Calculated properties

1. InS (space group Pnnm): r²SCAN elastic tensor component C44 18.3 GPa, elastic tensor component C55 19.4 GPa, elastic tensor component C66 30.1 GPa
2. monoclinic C4H8AgNO4S2 (space group #14): r²SCAN+rVV10 elastic tensor component C44 3.8 GPa, elastic tensor component C55 9.6 GPa, elastic tensor component C66 8.1 GPa, elastic tensor component C15 -1.9 GPa, elastic tensor component C25 0.1 GPa, elastic tensor component C35 -0.7 GPa
3. TiS3 (space group P21/m): r²SCAN+rVV10 elastic tensor component C44 21.0 GPa, elastic tensor component C55 9.7 GPa, elastic tensor component C66 35.1 GPa, elastic tensor component C15 -0.4 GPa, elastic tensor component C25 0.5 GPa, elastic tensor component C35 1.4 GPa
4. monoclinic Sr2Ni(SeO3)2Cl2 (space group #14): r²SCAN+U elastic tensor component C46 0.2 GPa
5. monoclinic GaWMoO6 (space group #7): r²SCAN+U elastic tensor component C46 2.4 GPa
6. orthorhombic La2Rh2Al (space group #64): r²SCAN elastic tensor component C11 146 GPa, elastic tensor component C12 56.6 GPa, elastic tensor component C13 56.0 GPa, elastic tensor component C22 86.9 GPa, elastic tensor component C23 90.0 GPa, elastic tensor component C33 132 GPa
7. orthorhombic Mg6In5 (space group #65): r²SCAN elastic tensor component C44 15.4 GPa, elastic tensor component C55 11.8 GPa, elastic tensor component C66 17.5 GPa
8. Ti2Se (space group Pnnm): r²SCAN elastic tensor component C11 241 GPa, elastic tensor component C12 80.2 GPa, elastic tensor component C13 82.2 GPa, elastic tensor component C22 228 GPa, elastic tensor component C23 96.9 GPa, elastic tensor component C33 212 GPa
9. triclinic C2H8Cl3CuN (space group #2): r²SCAN+rVV10 elastic tensor component C45 -1.0 GPa, elastic tensor component C46 0.5 GPa, elastic tensor component C56 -3.7 GPa
10. K2Hg3Sn2S8 (space group Aea2): r²SCAN+rVV10 elastic tensor component C44 10.9 GPa, elastic tensor component C55 11.4 GPa, elastic tensor component C66 11.7 GPa
11. triclinic C18H18N8NiO2 (space group #2): r²SCAN+rVV10 elastic tensor component C24 0.6 GPa, elastic tensor component C25 3.3 GPa, elastic tensor component C26 2.3 GPa, elastic tensor component C34 -5.4 GPa, elastic tensor component C35 14.8 GPa, elastic tensor component C36 -1.1 GPa
12. triclinic HgGa2Se3S (space group #1): r²SCAN+rVV10 elastic tensor component C45 -0.4 GPa, elastic tensor component C46 0.1 GPa, elastic tensor component C56 0.6 GPa
13. LaGaAl2 (space group Amm2): r²SCAN elastic tensor component C11 157 GPa, elastic tensor component C12 35.6 GPa, elastic tensor component C13 37.7 GPa, elastic tensor component C22 106 GPa, elastic tensor component C23 48.0 GPa, elastic tensor component C33 101 GPa
14. triclinic AgMnF6 (space group #2): r²SCAN+U elastic tensor component C11 70.7 GPa, elastic tensor component C12 9.4 GPa, elastic tensor component C13 32.4 GPa, elastic tensor component C22 48.8 GPa, elastic tensor component C23 25.9 GPa, elastic tensor component C33 74.1 GPa
15. Co3(C2O4)(SeO3)2 (space group C2/m): r²SCAN+U elastic tensor component C44 10.2 GPa, elastic tensor component C55 47.4 GPa, elastic tensor component C66 20.9 GPa, elastic tensor component C15 6.6 GPa, elastic tensor component C25 21.6 GPa, elastic tensor component C35 31.3 GPa
16. monoclinic NiMn(PO4)2 (space group #11): r²SCAN+U elastic tensor component C46 1.5 GPa